Q: What does ωB97M-V//ωB97X-D3(BJ) give for the gas-phase dissociative electron attachment e⁻ + Ga(NH2)(NHtBu)2 → Ga(NHtBu)2⁻ + NH2 (remark: not checked against measurements)?
A: The thermodynamic energy threshold E_thr at 0 K is 2.16 eV.

Task: estimate the TASK on r2SCAN+rVV10 geometries result for (001)-oriented polar orthorhombic Hf₀.₅Zr₀.₅O₂ (space group Pca2_1) between short-circuited (110)-oriented molybdenum electrodes (8 cation planes thick, ordered alloy, bcc Mo strained to fit the film, abrupt single-domain model, polarization counted from cubic fluorite, with 1/6 O removed for each outermost cation at its top interface, polarized away from the top interface) (remark: not checked against measurements).
Answer: internal electric field along the film normal (positive along the polarization) -0.7 MV/cm

Task: estimate the HSE06-D3//r2SCAN+rVV10 result for octafluorocyclobutane adsorbed on fluorinated monoclinic ZrO2(-111), with 18.0 F per nm² (0.75 intact molecules per nm²) (remark: not checked against measurements; the surface is metastable, as it has a lower form).
Answer: Ead (negative values indicate attraction to the surface) -0.36 eV

Task: estimate the RPBE on PBEsol geometries result for substitutional Mn (Au site) at the 1/2⟨110⟩ dislocation of edge character in gold (space group Fm-3m, #225) (Burgers vector b = 1/2⟨110⟩, ξ = ⟨112⟩, glide on (111), linear defect density of 1 per 10.0 Å) (remark: the same calculation in r2SCAN missed its lab check in other metals; only the best place tried, as it's hardly bound or is repelled).
Answer: binding energy to the dislocation (positive = attractive) 0.03 eV

Q: What does HSE06 give for the Sn–vacancy complex (Sn_In–V_P) in indium monophosphide (charge +1, spin 1/2, about Cs symmetry, nucleus: In with 4 P at 2.55 to 2.58 Å, 4.22 Å from the atom with the most spin, mean of 2 alike) (remark: this charge is never the stable one; the isotropic part lacks core polarization)?
A: The principal ¹¹⁵In hyperfine coupling constant of smallest magnitude is 79.8 MHz, the intermediate-magnitude principal value of the ¹¹⁵In hyperfine tensor is 81.1 MHz and the ¹¹⁵In hyperfine A-tensor eigenvalue with the largest absolute value is 96.5 MHz.

Task: estimate the HISS result for an interstitial H defect in the near-interface region of a SiO₂/4H-SiC(11-20) stack (2.2 Å into amorphous SiO₂ from interface 1, bonded to 1 O at charge +1 and to 1 O at charge -1, EF at the VBM of 4H-SiC, relative to H₂ molecules) (remark: one site in one model; the defect moves or rebonds away from this site; the H stays a proton, with its electrons on the stack's own atoms; not checked against measurements).
Answer: defect formation energy in charge state 0 -0.40 eV

Q: What does HSE06 give for Ti in an interstitial position in germanium (at the measured lattice, charge +2, spin 1, about C3v symmetry, nucleus: Ti with 10 Ge at 2.57 to 2.93 Å, part of the defect and with the most spin) (remark: transition-metal guests' couplings missed their lab check; much of the isotropic part may be the PAW potential's error; the orbital term is left out, and may be large)?
A: The ⁴⁷Ti isotropic hyperfine coupling constant is 22.0 MHz.

Q: What does HSE06 on r2SCAN geometries give for an O atom (bonded to 1 In and 3 Zn; 3.09 Å from the defect) at interstitial H (charge +1; as a hydroxyl; nearest metals Zn at 2.4 Å, Zn at 2.4 Å, Zn at 2.6 Å, In at 2.6 Å and In at 2.9 Å) in amorphous In-Zn mixed oxide with a molar In-to-Zn ratio of 1:3 (remark: such values missed their lab check; a learned potential made the glass; the sign means little, as η is near 1)?
A: The ¹⁷O NMR quadrupolar coupling parameter C_Q is 1.67 MHz.